Simulation summary

At the HSE06 ΔSCF on r2SCAN+rVV10 geometries level, an F atom (bonded to Ta; accepting an H bond from O; one of 3 alike) of intact adsorbed TaF5 on (1̄11)-oriented monoclinic HfO₂ after surface hydroxylation (2.3 × 10¹⁴ terminal and 2.3 × 10¹⁴ bridging OH groups/cm²) (adsorbate coverage of 0.76 per nm²) (remark: not checked against measurements; partly dissociated, with a bond stretched by over 18%; a bond of the surface opens) shows a F 1s core-level shift vs. the mean of the 5 F atoms bonded to Ta in gas-phase TaF₅ of -3.02 eV. According to r2SCAN molecular dynamics, the gallium recoil atom in GaN in P6₃mc (wurtzite, PKA bonded to 4 N, 192-atom supercell at 0 K, recoil along [0.78 0.11 -0.89 -1], 52° from the nearest bond direction, impact parameter 1.1 Å to the Ga atom 4.4 Å ahead) (remark: not checked against measurements) has a TDE for any surviving defect of 28.4 eV and a TDE for Frenkel pair production (PKA or any other atom) of 28.4 eV. According to HSE06 at r2SCAN's lattice, the (V_O + Hᵢ) complex in bixbyite Y₂O₃ (charge -1, C1 symmetry, local vibrational mode: the highest of 3) has a harmonic wavenumber ν̃ of 1134 1/cm. According to r2SCAN-D4//ωB97X-D3(BJ), the gas-phase ion-pair formation e⁻ + Co(vtms)(CO)2(NO) → Co(vtms)(CO)(NO)⁻ + CO⁺ + e⁻ (vtms: vinyltrimethylsilane) (remark: not checked against measurements; the double hybrid and the other functionals disagree) has a thermochemical threshold Eth(0 K) of 14.02 eV. According to binary-encounter-Bethe (BEB) theory on G0W0 levels//ωB97X-D3(BJ), gaseous RhF2(OH) (name: difluoro(hydroxo)rhodium) (remark: not checked against measurements) has an electron-impact total ionization cross section (TICS) at 12 eV of 0.0831 Å², an electron-impact total ionization cross section (TICS) at 15 eV of 0.675 Å², an electron-impact total ionization cross section (TICS) at 20 eV of 2.49 Å², an electron-impact total ionization cross section (TICS) at 30 eV of 5.39 Å², an electron-impact total ionization cross section (TICS) at 50 eV of 8.23 Å² and an electron-impact total ionization cross section (TICS) at 70 eV of 9.30 Å². According to HSE06, W on Hf's site next to Y on Zr's site in HfZrO4 in Pc (an ordered alloy, in its lowest form at each charge) (remark: not checked against measurements) has a change in defect formation energy at -1.5% volumetric strain under hydrostatic deformation, charge state +1, Fermi level at the VBM of 47 meV, a change in defect formation energy at +1.5% volumetric strain under hydrostatic deformation, charge state +1, Fermi level at the VBM of -73 meV, a ΔE_form (-2% biaxial strain, (001) plane, q = +1, EF at VBM) of 79 meV, a ΔE^f (q = +1, EF = Ev, σ ∥ [100], ε = -1%) of 51 meV and a ΔE^f (q = +1, EF = Ev, σ ∥ [100], ε = +1%) of -64 meV. At the LAK on r2SCAN geometries level, an O atom (bonded to 2 In and 2 Zn; 3.41 Å from the defect) at an O vacancy holding one H (charge +1; as H on metal; the missing O was bonded to 1 In and 2 Zn; nearest metals Zn at 1.7 Å, Zn at 1.9 Å, In at 2.2 Å, Zn at 3.3 Å and Zn at 3.5 Å) in amorphous In-Zn oxide (In:Zn = 1:1) (remark: such values missed their lab check; a learned potential made the glass) shows a C_Q (e²qQ/h) of ¹⁷O of 2.33 MHz. At the LAK on r2SCAN geometries level, an O atom (bonded to 4 Zn; 2.67 Å from the defect) at interstitial H (charge -1; as a hydroxyl; nearest metals Zn at 2.4 Å, Zn at 2.7 Å, Zn at 2.7 Å, In at 2.8 Å and In at 2.9 Å) in amorphous In-Zn-O with In:Zn = 1:3 (remark: such values missed their lab check; a learned potential made the glass; it may ionize in a larger cell; metals trap two of the electrons, and in HSE06 such forms are almost never as stable as charge +1; includes a lasting rearrangement of the glass) shows a C_Q (e²qQ/h) of ¹⁷O of -1.71 MHz. According to r2SCAN+rVV10, one N2 molecule in CaMgSi₂O₆ in the amorphous state (at one cell's bottleneck, in a ring of 1 Ca, 1 Mg, 4 Si and 6 O atoms, centred 1.71 Å from the nearest atom of the undisturbed glass, closest contact N to Ca 2.47 Å) (remark: not checked against measurements; a learned potential made the glass; bonds of the glass change) has a permeation energy barrier ΔE_perm (top of the easiest pathway through the glass, with the free gas as zero) of 1.92 eV, an energy barrier for diffusion along the easiest path through the glass (highest point minus lowest-energy site) of 1.43 eV and a zero-point vibrational energy correction to the permeation barrier height of 0.06 eV. At the r2SCAN on r2SCAN+rVV10 geometries level, a C atom (in C2H6Al; bonded to 3 H and Al; C-Al 1.95 Å) of the adsorbed product of the step AlMe3 → AlMe2* + Me* on bare GaAs(110) (coverage 0.74 per nm²) (remark: the product may have lower forms) shows a Bader effective charge of carbon in the ground state of -0.74 e, a q_Bader(C) with the core hole (hole charge included) of -1.38 e and a Bader electron gain ΔN of the adsorbate in response to core ionization (overestimates the transferred charge) of 0.21. According to r²SCAN, Beᵢ migration in Ti in P6₃/mmc has a magnetic moment of Be in the lowest-energy state of 0 μB, a defect-induced volume change upon relaxation, lowest-energy state of 11.1 Å^3 and a minimum Be-Ti distance in the ground state of 2.22 Å. At the r2SCAN+rVV10 level, clean AlN(101̄0) with adsorbed W(CO)₆ (molecularly adsorbed at 1.08 per nm²) (remark: at best metastable, as a reacted form is lower in r2SCAN+rVV10; a bond of the surface opens) shows an E_def(surface) of 4.46 eV, an adsorbate deformation energy of 6.36 eV, an interaction energy between the deformed adsorbate and the deformed surface of -14.83 eV and a nonlocal dispersion contribution to the adsorption energy of -0.71 eV.